Simulation summary

Compound	Symmetry	Case	Theory	a-axis length [Å]	c-axis lattice parameter [Å]	Mean dopant–neighbour distance over the 12 closest atoms [Å]	ΔV_atom/V_atom [%]
D022 zirconium trialuminide	I4/mmm	Cd_Al (site 2 of 2), 1 out of 27	PBE	3.971	9.058	2.970	0.940